DFT results

When a Cr_Si center in diamond cubic Si in Fd-3m (charge 0, spin 1, about Td symmetry, nucleus: Si with 4 Si at 2.35 to 2.36 Å, 5.95 Å from the atom with the most spin, mean of 12 alike) is calculated with DD-PBE0 on HSE06 geometries (remark: may be spin-contaminated; the isotropic part lacks core polarization), the ²⁹Si isotropic hyperfine coupling constant is 3.11 MHz and the axial component b of the ²⁹Si hyperfine tensor (A∥ = a + 2b) is 0.79 MHz.